Compound, Symmetry, Functional, Result
BaRuPb2O6, R-3, AM05+SOC, mean density of states in a window of roughly ±0.2 eV centred on EF 0.448 states/eV per atom; maximum site-projected spin moment 0.977 μB; largest orbital moment magnitude on any atom 0.054 μB
Ti2S, P-3m1, LAK, mean density of states in a window of roughly ±0.2 eV centred on EF 0.396 states/eV per atom; average vF 2.602 10⁵ m/s
TiNbB2, Pm, PBEsol, volume per atom 10.8 Å³ per atom
RhCuAl3, I4mm, PBEsol, lowest ω_opt(Γ) (< 0 if imaginary) 102.2 1/cm